Simulation summary

formula & system & functional & remark & change in transition-state energy from the clean surface, with both energies relative to the gas [eV] \\
\hline
reaction Ir(EtCp)(CO)2* → Ir(EtCp)(CO)* + CO* on Ir(111) precovered with 5.6 NH per nm² & surface cell area 1.61 nm² & r²SCAN+rVV10//rev-vdW-DF2 & the same calculation in rev-vdW-DF2 missed its lab check on clean surfaces' barriers; the layer has a lower arrangement that the search missed; the barrier may be too high, as the path starts above the reactants' lowest state; the layer rearranges into a higher form than its reference, and a lower one may exist; the search may have missed a lower arrangement of the layer; it binds differently on the clean surface & 1.93 \\
adsorbed (CH3)2NNH2 → adsorbed CH3N(CH2)NH2 + adsorbed H on Ru(0001) bearing 3.1 Me-amd ligands per nm² & 1.59 nm² cell, Me-amd: N,N'-dimethylacetamidinate & RPBE//rev-vdW-DF2 & the clean surface's cell may differ in width & 2.22 \\
the reaction (CH3)2NNH2* + O* → CH3N(CH2)NH2* + OH* on Mo(110) precovered with 10.7 O per nm² & 1.12 nm² cell & optB88-vdW//rev-vdW-DF2 & the same calculation in rev-vdW-DF2 missed its lab check on clean surfaces' barriers; the layer has a lower arrangement that the search missed; the layer rearranges into a higher form than its reference, and a lower one may exist & 1.01 \\
SiH$_3$Cl(ads) → SiH$_2$Cl(ads) + H(ads) on WSi$_2$(112) (tetragonal, Si termination, F precoverage 16.9 nm⁻²) & surface cell area 1.24 nm² & optB88-vdW//rev-vdW-DF2 & the same calculation in rev-vdW-DF2 missed its lab check on clean surfaces' barriers; the layer has a lower arrangement that the search missed; the barrier may be too high, as the path starts above the reactants' lowest state; the surface itself rearranges; the layer rearranges into a higher form than its reference, and a lower one may exist; may include a further rebuilding of the surface; the clean surface's value is doubtful & 2.03 \\
reaction Rh(EtCp)(cod)* → Rh(EtCp)* + cod* on Rh(111) precovered with 5.7 CO per nm² & 1.57 nm² cell, cod: 1,5-cyclooctadiene & rev-vdW-DF2 & this method missed its lab check on clean surfaces' barriers; the barrier may be too high, as the path starts above the reactants' lowest state; DFT didn't follow the whole path; the clean surface's value is doubtful & -0.53 \\
cleavage of Si$_2$Cl$_6$* into SiCl$_2$SiCl$_3$* + Cl* on a CoSi$_2$(111) slab terminated by Si and pre-covered by 0.7 iPr-dad per nm² & 1.49 nm² cell, iPr-dad: 1,4-diisopropyl-1,4-diazabutadiene & r²SCAN+rVV10//rev-vdW-DF2 & the same calculation in rev-vdW-DF2 missed its lab check on clean surfaces' barriers; the clean surface's cell may differ in width & 0.00 \\